HSE06 gives In(Zr) in m-ZrO2 (charge 0, spin 1/2, about C1 symmetry, nucleus: O with 3 Zr at 2.10 to 2.17 Å and 1 O at 2.33 Å, 2.33 Å from the atom with the most spin) (remark: a lower, rearranged state exists) a principal component of A(¹⁷O) with the smallest absolute value of -0.14 MHz, a ¹⁷O A-tensor eigenvalue of intermediate magnitude of -1.03 MHz, a principal component of A(¹⁷O) with the largest absolute value of -139 MHz and a core-polarization contribution to the ¹⁷O isotropic hyperfine coupling constant of 39.7 MHz. HSE06 predicts that the (N(O)–Y(Zr)) defect complex in HfZrO4 (space group Pc, monoclinic) (polar orthorhombic phase, Hf and Zr in alternate (001) planes, charge +1, spin 1/2, on the O site with 2 Hf and 1 Zr at a mean 2.11 Å, about C1 symmetry, nucleus: O with 1 N at 1.36 Å, 1 Hf at 2.10 Å and 1 Zr at 2.26 Å, 1.36 Å from the atom with the most spin) has a principal component of A(¹⁷O) with the smallest absolute value of 16.0 MHz, a ¹⁷O A-tensor eigenvalue of intermediate magnitude of 19.0 MHz, a principal component of A(¹⁷O) with the largest absolute value of -103 MHz and a core-polarization contribution to the ¹⁷O isotropic hyperfine coupling constant of 32.3 MHz. HSE06 gives N(i) in c-In2O3 (charge +2, spin 1/2, about C1 symmetry, nucleus: O with 1 N at 1.34 Å and 2 In at 2.21 to 2.27 Å, 1.34 Å from the atom with the most spin) a principal component of A(¹⁷O) with the smallest absolute value of 10.5 MHz, a ¹⁷O A-tensor eigenvalue of intermediate magnitude of 12.7 MHz, a principal component of A(¹⁷O) with the largest absolute value of -68.4 MHz and a core-polarization contribution to the ¹⁷O isotropic hyperfine coupling constant of 19.8 MHz. HSE06 predicts that the (F(O)–Nb(Hf)) defect complex in monoclinic HfO2 (charge -1, spin 1/2, on the O site with 3 Hf at a mean 2.08 Å, about C1 symmetry, nucleus: O with 3 Hf at 2.12 to 2.20 Å and 1 Nb at 2.28 Å, 2.28 Å from the atom with the most spin) (remark: this charge is never the stable one) has a principal component of A(¹⁷O) with the smallest absolute value of -4.59 MHz, a ¹⁷O A-tensor eigenvalue of intermediate magnitude of 4.78 MHz, a principal component of A(¹⁷O) with the largest absolute value of 6.78 MHz and a core-polarization contribution to the ¹⁷O isotropic hyperfine coupling constant of 1.75 MHz.